According to DFT (PBEsol), Cd2ScBiO6 (R3, #146) (remark: doubtful) has a mean electronic relative permittivity of 5.830 and a long-wavelength refractive index (mean over directions) of 2.414.
At the DFT (PBEsol) level, KSbTe2 (R-3m, #166) (remark: doubtful) shows a mean electronic relative permittivity of 13.46, a mean lattice thermal conductivity at 300 K of 1.788 W/(m K), a lattice thermal conductivity across the c axis at 300 K of 2.000 W/(m K), a lattice thermal conductivity along the c axis at 300 K of 1.365 W/(m K), a mean lattice thermal conductivity at 300 K with a single isotope of each element of 1.804 W/(m K) and a long-wavelength refractive index (mean over directions) of 3.669.